crystal  case  method  remark  vertical PL energy, valence band hole captured by the defect at q = +1 [eV]  vertical photoionization energy for hole emission from charge state +2 [eV]
m-HfO2  vacant oxygen site neighboring oxygen-site fluorine, on the O site with 3 Hf neighbours at a mean 2.08 Å and the O site with 3 Hf neighbours at a mean 2.08 Å, net spin 1 μB at charge +2 and 0 μB at charge +1, in a metastable form at charge +1  DD-r²SCAN  the pair isn't bound at some charges; the host also self-traps holes; such values missed their lab check  3.32  5.49